DFT results

* the aqueous cleavage of the Hf-O bond of Hf(OH)F2-OHf(OH)3 (a cluster model of HfO2) by F⁻, 3 further explicit waters, etchant at 1 mol/L, a path on which the metal first binds the new group: ωB97M-V/C-PCM//B3LYP-D4 (remark: this method missed its lab check; the change with temperature is unreliable; the metal has fewer neighbors than in many solids, so may react far more easily than its film; the metal may hold too few waters; ωB97M-V's barriers on metals are below measured ones; forms with a further bridge, which can be much lower, were left out) lg(k/s⁻¹) per bond from Eyring theory at 80 °C and c(etchant) = 1 mol/L -0.1
* the aqueous cleavage of the Ge-Si bond of GeH2(OH)-SiH3 (a cluster model of SiGe) by water (helped by H3PO4), 3 further explicit waters, etchant at 1 mol/L, direct path with no adduct: ωB97M-V/C-PCM//B3LYP-D4 (remark: this method missed its lab check; the change with temperature is unreliable; ωB97M-V's barriers for Ge and SiGe are far above those from measured etch rates) lg(k/s⁻¹) per bond from Eyring theory at 80 °C and c(etchant) = 1 mol/L -16.7, lg(k/s⁻¹) per bond from Eyring theory at 160 °C and c(etchant) = 1 mol/L -13.2
* clean Si(001)-2×1, strained by +1.5% in its plane, neutral As atom on Si's site, 2.44 nm² cell: HSE06-D3(BJ)//r2SCAN+rVV10 (remark: r2SCAN+rVV10 missed its lab check; a carrier lies partly on the slab's underside; its electronic state is in doubt; the reference's carrier lies at the surface, so it depends on that one's depth) segregation energy from the ninth atomic layer to the top atomic layer (negative if favourable) -1.25 eV, segregation energy from the ninth atomic layer to the second atomic layer, negative if favorable -0.36 eV, E_seg(9→3, between dimer rows), negative if favourable -0.07 eV, segregation energy, ninth to third atomic layer beneath a dimer row, negative values favorable -0.33 eV, E_seg (9th → 4th atomic layer, beneath a dimer row), negative when favorable -0.47 eV, segregation energy from the ninth atomic layer to the sixth atomic layer, negative if favorable -0.14 eV
* reaction 2 Mo(C6H6)2(g) + 1/2 (CH3)2NNH2(g) → Mo2N(s) + 4 C6H6(g) + CH4(g): optB88-vdW//rev-vdW-DF2 (remark: this method missed its lab check, putting depositions too far uphill) reaction energy from total electronic energies -5.19 eV, free energy of reaction, ΔGr, at 200 °C and a partial pressure of 1 bar for each gas -7.14 eV, free energy of reaction, ΔGr, at 300 °C and a partial pressure of 1 bar for each gas -7.53 eV, free energy of reaction, ΔGr, at 400 °C and a partial pressure of 1 bar for each gas -7.91 eV
* H3PO4-mediated Sn–O bond scission in the SnO2 model cluster Sn(OH)3-OSn(OH)3 in water, with 4 extra explicit water molecules and 1 M etchant, route where the new group first attaches to the metal: LC-ωPBE-D3(BJ)/SMD//B3LYP-D4 (remark: this method missed its lab check; no saddle was found, so a constrained structure stands in for it; includes the metal's uptake of water; the metal may hold too few waters; forms with a further bridge, which can be much lower, were left out) Gibbs free energy of TS2 (Sn–O bond cleavage) relative to the separated reactants at 25 °C -82.4 kJ mol⁻¹
* glassy Zn2SiO4, reaction Si-O + CH3OH → Si-OCH3 + H-O of one molecule with one Si-O bond, saddle point for a typical Si–O bond (1.66 Å), Si coordinated by 4 O, leaving O coordinated by 2 Si and 1 Zn, angles to the bond 120° and 121°: r2SCAN+rVV10 (remark: a learned potential made the glass; other bonds change too; a higher saddle may lie on the way) magnitude of the imaginary frequency with all other glass atoms fixed 343 cm⁻¹, distance of the departing oxygen atom from the attacked silicon atom 2.29 Å, Si–O_mol distance at the attacked Si 1.80 Å, d(O_molecule–H_transferred) 1.02 Å, d(O_leaving–H_transferred) 1.58 Å
* 4H-silicon carbide (space group P6_3mc), nearest-neighbor V_Si–P_Si pair, hexagonal and quasi-cubic Si sites, net spin 2 μB at charge +1 and 3 μB at charge 0, metastable configuration at charge +1: HISS (remark: the same atoms are lower as another defect; may be a broken-symmetry spin state; the spin is unsure; such values missed their lab check) photoluminescence linewidth at 0 K for recombination of a conduction-band electron with the defect in charge state +1 0.33 eV, PL band width W(0 K) for hole capture by the 0 state 0.40 eV
* clean Mo(110), ordered monolayer of the phosphonic acid C6H2F5O3P (R-PO(OH)2 → RPO3H* + ½ H2, R = pentafluorophenyl), 4.09 × 10¹⁴ molecules/cm², 2 per cell: rev-vdW-DF2 (remark: not checked against measurements) average reaction energy per adsorbate (uncoated surface and gas as reference, negative = favourable) -3.21 eV, area-normalized reaction energy with respect to the uncoated substrate and the vapor (negative values favorable) -13.1 eV/nm², work function Φ of the uncoated substrate 4.84 eV
* a-In–Ga–Zn–O with cation ratio In:Ga:Zn = 2:3:1, O atom (bonded to 2 In and 1 Ga; to 3 In and 1 Ga without the defect; 3.42 Å from the defect) at interstitial H (charge -1; as a hydroxyl; nearest metals Zn at 2.4 Å, Ga at 2.6 Å, In at 2.7 Å, In at 2.8 Å and Ga at 3.0 Å): LAK on r2SCAN geometries (remark: such values missed their lab check; a learned potential made the glass; it may ionize in a larger cell; metals trap two of the electrons, and in HSE06 such forms are almost never as stable as charge +1) ¹⁷O QCC (C_Q) 2.88 MHz
* boron nitride (BN), struck B lattice atom, hexagonal BN structure, bonded to 3 N, 192-atom cell at 0 K, at r2SCAN+rVV10's lattice, kicked about 3° off [10-10], 59° from pointing at a bonded neighbour, on a line that passes 0.1 Å from the N atom 2.9 Å ahead: r2SCAN molecular dynamics peak kinetic energy of any non-PKA atom (35.7 eV recoil) 9.8 eV, peak kinetic energy of any non-PKA atom (42.8 eV recoil) 14.7 eV, peak kinetic energy of any non-PKA atom (51.4 eV recoil) 20.3 eV, peak kinetic energy of any non-PKA atom (61.6 eV recoil) 28.3 eV, peak kinetic energy of any non-PKA atom (67.5 eV recoil) 32.8 eV, peak kinetic energy of any non-PKA atom (74 eV recoil) 37.4 eV
* m-zirconia, nearest-neighbor Y_Zr–N_O pair, charge +1, spin 1/2, on the O site with 3 Zr at a mean 2.09 Å, about C1 symmetry, nucleus: Zr with 7 O at 2.07 to 2.32 Å, 3.19 Å from the atom with the most spin: HSE06 (remark: the isotropic part lacks core polarization) Zr-91 spin-dipolar hyperfine constant A_dip (A∥ = A_iso + 2A_dip) -1.85 MHz
* TiB2 (space group P6/mmm), Bi on Ti's site, rich limits set by the pure elements or spontaneous vacancies, ignoring other compounds: RPBE on r2SCAN geometries (remark: not checked against measurements; may not be converged with the cell's size) defect formation energy of dissolved Bi, Ti-rich chemical potentials, bulk Bi reference 10.27 eV, defect formation energy of dissolved Bi, B-rich chemical potentials, bulk Bi reference 7.16 eV
* reaction Cu(Me-amd)* + H* → Cu* + HMe-amd* on Al/Cu-terminated η2-CuAl(001) (axes b < c < a), HMe-amd: N,N'-dimethylacetamidine, Me-amd: N,N'-dimethylacetamidinate: harmonic transition-state theory on r2SCAN+rVV10//rev-vdW-DF2 (remark: the same calculation in rev-vdW-DF2 missed its lab check on barriers; the saddle is only one stage's, and another may be higher; DFT didn't follow the whole path) log10 of the forward rate constant in s⁻¹ at 200 °C, per site at unit coverages -5.3, log10 of the forward rate constant in s⁻¹ at 300 °C, per site at unit coverages -2.3, log10 of the forward rate constant in s⁻¹ at 400 °C, per site at unit coverages -0.1, log10 of the site-normalized backward rate constant in s⁻¹ at unit coverages, 300 °C 2.9
* bare θ-TaN(0001), ending in Ta, ordered monolayer of the thiol C6H6S (R-SH → RS* + ½ H2, R = phenyl): BEEF-vdW on rev-vdW-DF2 geometries (remark: this kind of calculation missed its lab check; at one density or more, a ring has leant over, and binds through its carbons) grafting density σ with minimum energy per molecule (σ = 3.36, 3.84 or 4.48) 3.36 molecules/nm²
* amorphous In-Zn oxide (In:Zn = 5:1), O atom (bonded to 3 In and 1 Zn; 3.19 Å from the defect) at an O vacancy holding two H (charge +2; as one H on metal and a hydroxyl; the missing O was bonded to 3 In; nearest metals In at 2.0 Å, In at 2.1 Å, In at 2.3 Å, Zn at 3.4 Å and In at 3.6 Å): r2SCAN (remark: such values missed their lab check; a learned potential made the glass) ¹⁷O QCC (C_Q) -3.19 MHz, EFG tensor asymmetry 0.53
* amorphous InGaZnO4 surface with 6.9 OH groups per nm², loss peak (mostly the O-H stretch of hydrogen-bonded OH bonded to Ga and In; the higher in wavenumber of 2 such) in the infrared difference spectrum (after less before, reacting groups only, field normal to the surface, 20 cm-1 line width) of the step O-H* + O-SiH2(NEt2)* → (O)2SiH2* + HNEt2 (earlier: SiH2(NEt2)2 binds at O-H and loses NEt2 as HNEt2), cell covering 1.2 square nanometres: r2SCAN+rVV10 (remark: not checked against measurements; one small patch, and a learned potential made the glass; the product may have lower forms) decrease in IR intensity per cell (single-line equivalent, matched by peak height) 11 km/mol